ordered MoTe0.5Se1.5 in Pbcm, #57 (temperature: 300, bands: hse06, carriers: electrons, doping: 19) was studied in perturbation theory (r²SCAN), where its electronic permittivity, as AMSET was given it equals 13.6.

Ba2ZnN2 in I4/mmm, #139 was studied in perturbation theory (r²SCAN), where its electronic permittivity, as AMSET was given it equals 6.4.

Within perturbation theory (r²SCAN), orthorhombic MgSiN2 in Pna21 is found to have an electronic permittivity, as AMSET was given it of 4.1.

Cd2Zn2Te3S in C2 was studied in perturbation theory (r²SCAN), where its electronic permittivity, as AMSET was given it equals 7.3.

Cu2CdSiSe2S2 in C2, #5 was studied in perturbation theory (r²SCAN), where its electronic permittivity, as AMSET was given it equals 7.6.

Within perturbation theory (r²SCAN), YNbO2(SeO3)2 in P21/c is found to have an electronic permittivity, as AMSET was given it of 3.1.

AgCuInGaTe4 in I-4 was studied in perturbation theory (r²SCAN), where its electronic permittivity, as AMSET was given it equals 10.9.

Within perturbation theory (r²SCAN), silicon monoselenide in P21/c, #14 (temperature: 600, bands: hse06, carriers: holes, doping: 19) is found to have an electronic permittivity, as AMSET was given it of 6.6.

Within perturbation theory (r²SCAN), ordered Cd0.8Zn0.2Se in I-4, #82 (temperature: 900, bands: hse06, carriers: electrons, doping: 19) is found to have an electronic permittivity, as AMSET was given it of 6.5.

Ca2CdSb2 in Pnma, #62 was studied in perturbation theory (r²SCAN), where its electronic permittivity, as AMSET was given it equals 11.0.

Within perturbation theory (r²SCAN), La3AgSnS7 in P63 is found to have an electronic permittivity, as AMSET was given it of 6.9.

Within perturbation theory (r²SCAN), LaRhTeO6 in P-31c, #163 is found to have an electronic permittivity, as AMSET was given it of 4.6.